Calculated properties

* C2HfSi2Sn (Imm2, orthorhombic): GGA-PBEsol volume 14.7 A^3/atom
* GaIn7Se4Te4 (Pm, monoclinic), under uniaxial strain of -2% in the [100] direction: rev-vdW-DF2 volume 32.2 A^3/atom
* AlGaInN3 (Cm, monoclinic), under uniaxial strain of +1% in the [100] direction: SevenNet-0 (machine-learned potential) volume 12.7 A^3/atom
* Zr2WMoS8 (P3m1), at 1 GPa: PBE+D3(BJ) volume 18.9 A^3/atom